Simulation summary

VSi2 (space group P6222), N trapped at a vacancy of V, N next to 4 Si, including the vacancy's formation, N taken from N2 gas, removed V referred to the pure element
functional: PBEsol on rescaled r2SCAN geometries
remark: not checked against measurements
solution energy without ZPE correction: 4.03 eV
heat of solution with the ZPE correction calculated in r2SCAN: 4.05 eV